- Ga1 In1 O4 Zn1 [P2/m], calcium interstitial defect (Ca_i), ordered cation arrangement, most stable configuration along its hopping path: r2SCAN meta-GGA (remark: a rival form or path lies close; not checked against measurements) relaxation volume (charge +2, Fermi level at the valence band top) 28.9 Å³, relaxation volume (charge +2, Fermi level at the conduction band bottom) 35.3 Å³